Task: estimate the r2SCAN+rVV10 result for NbSb2(10-1) grown on SrCu2O2(100).
Answer: shortest distance across 2.51 Å and interface dipole 0.98 eV

Q: What does r2SCAN+rVV10 give for ZrSiSe(001) grown on K3Sb(0001)?
A: The shortest distance across is 3.29 Å and the interface dipole is 2.66 eV.

Q: What does r2SCAN+rVV10 give for Cmcm Hf3AlN(010) on I4/mmm Ca4As2O(001)?
A: The shortest distance across is 2.77 Å and the interface dipole is 2.05 eV.

Q: What does r2SCAN+rVV10 give for P4/nmm ZrSiS(001) on P-4m2 InGaP2(001) [zincblende (100)]?
A: The shortest distance across is 2.67 Å and the interface dipole is -0.36 eV.